{"formula": "amorphous InGaZnO4", "case": "O atom (bonded to 2 In, 1 Ga and 1 Zn; 3.77 Å from the defect) at interstitial H (charge -1; as H on metal; nearest metals Zn at 1.6 Å, Zn at 1.7 Å, Ga at 2.5 Å, Ga at 2.8 Å and In at 3.5 Å)", "xc": "DFT-r2SCAN", "remark": "such values missed their lab check; a learned potential made the glass; usually not the lowest form at this charge; includes a lasting rearrangement of the glass", "NQCC C_Q for ¹⁷O [MHz]": 3.32, "quadrupolar asymmetry": 0.59}